Computed values

[RPBE//rev-vdW-DF2] dissociation step Mo(NH)(CO)4(ad) → Mo(CO)4(ad) + NH(ad) on β-Mo2N(001) with mixed Mo/N termination (remark: this method puts whole depositions too far uphill; a bond is so stretched that an adsorbate may be little more than its pieces; a ligand is bound by another atom than usual): reaction energy for separately adsorbed reactants and products = 0.11 eV
[r²SCAN+rVV10//rev-vdW-DF2] reaction SiH* → H* + Si* on Ru/Si-terminated CsCl-type RuSi(110) (remark: not checked against measurements): reaction energy for separately adsorbed reactants and products = 0.28 eV
[ωB97M-V//ωB97X-D3(BJ)] CuCl + C2H4⁺ product channel in the gas-phase dissociation of CuCl(C2H4)⁺ (remark: not checked against measurements; unsure, as CCSD(T) disagrees; the double hybrid and the other functionals disagree): ΔE_diss(0 K) = 2.36 eV
[ωB97M-V//r²SCAN+rVV10] otherwise H-terminated Si(001)-(2×1), reaction SnH3* → SnH* + H2(g) (elimination from an adsorbed fragment; the group's H leaves with one of its own H atoms) at the two atoms of one dimer (Si-SnH3 and Si-H), 2.36 nm² surface cell (remark: not checked against measurements; a higher saddle may lie on the way; a lower path may exist; the surface rearranged as it relaxed): activation energy barrier (E_a) = 1.56 eV, E_a,rev (from adsorbed products) = 0.93 eV